First-principles data

tetragonal Co1 Cs1 F4 [I4/mcm] was studied in r2SCAN+U, where its calculated smallest direct band-gap energy Eg,dir equals 2.62 eV.
tetragonal ordered HgBr0.5Cl0.5 [I4mm] was studied in DFT-HSE06, where its calculated smallest direct band-gap energy Eg,dir equals 3.74 eV, its calculated SOC-corrected band gap equals 2.98 eV and its calculated smallest direct gap including spin–orbit coupling (SOC) equals 3.75 eV.
monoclinic Hg2 I6 Pa1 Tl2 [C2/m] was studied in DFT-HSE06, where its calculated smallest direct band-gap energy Eg,dir equals 2.64 eV.
monoclinic Br1 F1 Tl1 [Pm] was studied in r2SCAN+rVV10, where its calculated smallest direct band-gap energy Eg,dir equals 2.05 eV and its calculated SOC-corrected band gap equals 1.86 eV.